Calculated properties

Q: What does r2SCAN+rVV10 give for a surface Si atom (bonded to 4 Ni, and to N of the adsorbate; 0.1 Å above the adsorbate-free surface's top heavy atom) beside adsorbed atomic N on NiSi(010) (clean surface, Pnma indexing, b = shortest axis) (adsorption density 0.89 nm⁻²) (remark: the thin slab distorts; the surface is metastable, as it has a lower form)?
A: The shortest Si–Ni bond length is 2.28 Å, the max. Si-Ni bond distance is 2.58 Å and the r(Si_surf–N_ads) is 1.73 Å.